First-principles data

When hydrogen interstitial defect in a-In-Ga-O, In/Ga = 2/1 (simulation cell of 180 atoms, sample ID 1) is calculated with HISS + transition-state theory with r2SCAN prefactors (remark: a learned potential made the glass; the activation energy is too high, to judge by measurements), the base-10 logarithm of the defect diffusivity in cm²/s at 100 °C in the +1 charge state is -18.5, the base-10 logarithm of the defect diffusivity in cm²/s at 200 °C in the +1 charge state is -14.8, the base-10 logarithm of the defect diffusivity in cm²/s at 300 °C in the +1 charge state is -12.5 and the base-10 logarithm of the defect diffusivity in cm²/s at 400 °C in the +1 charge state is -10.9. When hydrogen interstitial defect in a-Ga-Zn-O, Ga/Zn = 1/2 (simulation cell of 156 atoms, sample ID 7) is calculated with HSE06 (relaxed in HSE06) + transition-state theory with r2SCAN prefactors (remark: a learned potential made the glass; the activation energy is too high, to judge by measurements), the log10 of the effective defect diffusivity in cm²/s at 100 °C, Fermi level at the conduction band minimum, including trapping at charge -1 is -20.7, the log10 of the effective defect diffusivity in cm²/s at 200 °C, Fermi level at the conduction band minimum, including trapping at charge -1 is -16.6, the log10 of the effective defect diffusivity in cm²/s at 300 °C, Fermi level at the conduction band minimum, including trapping at charge -1 is -13.9 and the log10 of the effective defect diffusivity in cm²/s at 400 °C, Fermi level at the conduction band minimum, including trapping at charge -1 is -12.0. When interstitial H in loosely packed, low-density amorphous InGaZnO4 (4.75 g/cm³) (simulation cell of 168 atoms, sample ID 4) is calculated with HSE06 + transition-state theory with r2SCAN prefactors (remark: a learned potential made the glass; the activation energy is too high, to judge by measurements), the base-10 logarithm of the defect diffusivity in cm²/s at 100 °C in the +1 charge state is -19.9, the base-10 logarithm of the defect diffusivity in cm²/s at 200 °C in the +1 charge state is -15.9, the base-10 logarithm of the defect diffusivity in cm²/s at 300 °C in the +1 charge state is -13.4 and the base-10 logarithm of the defect diffusivity in cm²/s at 400 °C in the +1 charge state is -11.7. We ran DD-PBE0 + transition-state theory with r2SCAN prefactors on vacant O site in amorphous In–Ga–Zn oxide (In:Ga:Zn = 2:1:1) (simulation cell of 171 atoms, sample ID 3) (remark: a learned potential made the glass; not checked against measurements) and found that its base-10 logarithm of the defect diffusivity in cm²/s at 100 °C in the +2 charge state is -17.9, its base-10 logarithm of the defect diffusivity in cm²/s at 200 °C in the +2 charge state is -14.1, its base-10 logarithm of the defect diffusivity in cm²/s at 300 °C in the +2 charge state is -11.7 and its base-10 logarithm of the defect diffusivity in cm²/s at 400 °C in the +2 charge state is -10.0. We ran r2SCAN + transition-state theory on interstitial H in amorphous In-Ga-Zn oxide (In:Ga:Zn = 4:1:1) (174-atom sample no. 7) (remark: a learned potential made the glass; the activation energy is too high, to judge by measurements; corrected for the glass's own relaxation) and found that its base-10 logarithm of the defect diffusivity in cm²/s at 100 °C in the +1 charge state is -15.5, its base-10 logarithm of the defect diffusivity in cm²/s at 200 °C in the +1 charge state is -12.6, its base-10 logarithm of the defect diffusivity in cm²/s at 300 °C in the +1 charge state is -10.8 and its base-10 logarithm of the defect diffusivity in cm²/s at 400 °C in the +1 charge state is -9.5. We ran HISS + transition-state theory with r2SCAN prefactors on vacant O site in amorphous In–Ga–Zn oxide (In:Ga:Zn = 3:2:1) (simulation cell of 174 atoms, sample ID 2) (remark: a learned potential made the glass; not checked against measurements; the highest saddle's energy is only estimated; corrected for the glass's own relaxation) and found that its log10 of the effective defect diffusivity in cm²/s at 100 °C, Fermi level at the conduction band minimum, including trapping at charge 0 is -29.2, its log10 of the effective defect diffusivity in cm²/s at 200 °C, Fermi level at the conduction band minimum, including trapping at charge 0 is -23.0, its log10 of the effective defect diffusivity in cm²/s at 300 °C, Fermi level at the conduction band minimum, including trapping at charge 0 is -18.9 and its log10 of the effective defect diffusivity in cm²/s at 400 °C, Fermi level at the conduction band minimum, including trapping at charge 0 is -16.0. When V_O defect in amorphous In-Zn oxide, In/Zn = 1/1 (simulation cell of 162 atoms, sample ID 5) is calculated with DD-PBE0 + transition-state theory with r2SCAN prefactors (remark: a learned potential made the glass; not checked against measurements; corrected for the glass's own relaxation), the base-10 logarithm of the defect diffusivity in cm²/s at 100 °C in the +2 charge state is -18.2, the base-10 logarithm of the defect diffusivity in cm²/s at 200 °C in the +2 charge state is -14.9, the base-10 logarithm of the defect diffusivity in cm²/s at 300 °C in the +2 charge state is -12.8 and the base-10 logarithm of the defect diffusivity in cm²/s at 400 °C in the +2 charge state is -11.3. When hydrogen interstitial defect in a-In-Zn-O, In/Zn = 5/1 (simulation cell of 174 atoms, sample ID 2) is calculated with HSE06 (relaxed in HSE06) + transition-state theory with r2SCAN prefactors (remark: a learned potential made the glass; the activation energy is too high, to judge by measurements), the base-10 logarithm of the defect diffusivity in cm²/s at 100 °C in the +1 charge state is -15.5, the base-10 logarithm of the defect diffusivity in cm²/s at 200 °C in the +1 charge state is -12.5, the base-10 logarithm of the defect diffusivity in cm²/s at 300 °C in the +1 charge state is -10.6 and the base-10 logarithm of the defect diffusivity in cm²/s at 400 °C in the +1 charge state is -9.2. When vacant O site in amorphous Ga2O3 (simulation cell of 180 atoms, sample ID 5) is calculated with HSE06 + transition-state theory with r2SCAN prefactors (remark: a learned potential made the glass; not checked against measurements), the log10 of the effective defect diffusivity in cm²/s at 100 °C, Fermi level at the conduction band minimum, including trapping at charge 0 is -33.5, the log10 of the effective defect diffusivity in cm²/s at 200 °C, Fermi level at the conduction band minimum, including trapping at charge 0 is -26.5, the log10 of the effective defect diffusivity in cm²/s at 300 °C, Fermi level at the conduction band minimum, including trapping at charge 0 is -21.9 and the log10 of the effective defect diffusivity in cm²/s at 400 °C, Fermi level at the conduction band minimum, including trapping at charge 0 is -18.7. When vacant O site in amorphous In–Ga–Zn oxide (In:Ga:Zn = 5:1:6) (simulation cell of 162 atoms, sample ID 1) is calculated with DD-PBE0 + transition-state theory with r2SCAN prefactors (remark: a learned potential made the glass; not checked against measurements; the highest saddle's energy is only estimated), the base-10 logarithm of the defect diffusivity in cm²/s at 100 °C in the +2 charge state is -17.3, the base-10 logarithm of the defect diffusivity in cm²/s at 200 °C in the +2 charge state is -13.9, the base-10 logarithm of the defect diffusivity in cm²/s at 300 °C in the +2 charge state is -11.7 and the base-10 logarithm of the defect diffusivity in cm²/s at 400 °C in the +2 charge state is -10.3. We ran DD-PBE0 + transition-state theory with r2SCAN prefactors on hydrogen interstitial defect in a-Ga-Zn-O, Ga/Zn = 2/1 (mean over samples) (remark: a learned potential made the glass; the activation energy is too high, to judge by measurements) and found that its log10 of the effective defect diffusivity in cm²/s at 100 °C, Fermi level at the conduction band minimum, including trapping at charge -1 is -30.7, its log10 of the effective defect diffusivity in cm²/s at 200 °C, Fermi level at the conduction band minimum, including trapping at charge -1 is -24.4, its log10 of the effective defect diffusivity in cm²/s at 300 °C, Fermi level at the conduction band minimum, including trapping at charge -1 is -20.3 and its log10 of the effective defect diffusivity in cm²/s at 400 °C, Fermi level at the conduction band minimum, including trapping at charge -1 is -17.4. When vacant O site in amorphous In–Ga–Zn oxide (In:Ga:Zn = 2:3:1) (simulation cell of 174 atoms, sample ID 8) is calculated with HSE06 (relaxed in HSE06) + transition-state theory with r2SCAN prefactors (remark: a learned potential made the glass; not checked against measurements; the highest saddle's energy is only estimated; corrected for the glass's own relaxation), the log10 of the effective defect diffusivity in cm²/s at 100 °C, Fermi level at the conduction band minimum, including trapping at charge 0 is -17.7, the log10 of the effective defect diffusivity in cm²/s at 200 °C, Fermi level at the conduction band minimum, including trapping at charge 0 is -14.3, the log10 of the effective defect diffusivity in cm²/s at 300 °C, Fermi level at the conduction band minimum, including trapping at charge 0 is -12.1 and the log10 of the effective defect diffusivity in cm²/s at 400 °C, Fermi level at the conduction band minimum, including trapping at charge 0 is -10.5. When hydrogen interstitial defect in a-Ga-Zn-O, Ga/Zn = 5/1 (simulation cell of 174 atoms, sample ID 8) is calculated with DD-PBE0 + transition-state theory with r2SCAN prefactors (remark: a learned potential made the glass; the activation energy is too high, to judge by measurements), the base-10 logarithm of the defect diffusivity in cm²/s at 100 °C in the +1 charge state is -19.0, the base-10 logarithm of the defect diffusivity in cm²/s at 200 °C in the +1 charge state is -15.2, the base-10 logarithm of the defect diffusivity in cm²/s at 300 °C in the +1 charge state is -12.7 and the base-10 logarithm of the defect diffusivity in cm²/s at 400 °C in the +1 charge state is -11.0. We ran HSE06 (relaxed in HSE06) + transition-state theory with r2SCAN prefactors on vacant O site in amorphous In–Ga–Zn oxide (In:Ga:Zn = 1:3:2) (simulation cell of 168 atoms, sample ID 6) (remark: a learned potential made the glass; not checked against measurements) and found that its base-10 logarithm of the defect diffusivity in cm²/s at 100 °C in the +2 charge state is -25.8, its base-10 logarithm of the defect diffusivity in cm²/s at 200 °C in the +2 charge state is -20.9, its base-10 logarithm of the defect diffusivity in cm²/s at 300 °C in the +2 charge state is -17.7 and its base-10 logarithm of the defect diffusivity in cm²/s at 400 °C in the +2 charge state is -15.4. We ran DD-PBE0 + transition-state theory with r2SCAN prefactors on vacant O site in amorphous In–Ga–Zn oxide (In:Ga:Zn = 1:1:2) (simulation cell of 162 atoms, sample ID 1) (remark: a learned potential made the glass; not checked against measurements; corrected for the glass's own relaxation) and found that its base-10 logarithm of the defect diffusivity in cm²/s at 100 °C in the +2 charge state is -18.5, its base-10 logarithm of the defect diffusivity in cm²/s at 200 °C in the +2 charge state is -15.0, its base-10 logarithm of the defect diffusivity in cm²/s at 300 °C in the +2 charge state is -12.8 and its base-10 logarithm of the defect diffusivity in cm²/s at 400 °C in the +2 charge state is -11.3. We ran r2SCAN + transition-state theory on hydrogen interstitial defect in a-Ga-Zn-O, Ga/Zn = 1/1 (simulation cell of 162 atoms, sample ID 6) (remark: a learned potential made the glass; the activation energy is too high, to judge by measurements) and found that its base-10 logarithm of the defect diffusivity in cm²/s at 100 °C in the +1 charge state is -17.0, its base-10 logarithm of the defect diffusivity in cm²/s at 200 °C in the +1 charge state is -13.8, its base-10 logarithm of the defect diffusivity in cm²/s at 300 °C in the +1 charge state is -11.8 and its base-10 logarithm of the defect diffusivity in cm²/s at 400 °C in the +1 charge state is -10.3.